Computed values

[PBE+D3(BJ)] Ga2TeSe (R3m), sheet, 3 layers: energy of cleavage = 0.34 J m-2
[PET-OMat-S+D3(BJ) (machine-learned potential)] cinnabar (mercury sulfide) (P3221), Se_S center, 1 in 12: substitution energy E_sub = 0.14 eV